diamond cubic Si (space group Fd-3m), B on Si's site next to In on Si's site, charge -1, spin 1/2, about C3v symmetry, nucleus: Si with 4 Si at 2.36 to 2.39 Å, 3.54 Å from the atom with the most spin, mean of 3 alike; PBEsol on HSE06 geometries; net spin on the atom (in its Voronoi cell): 0.039 electrons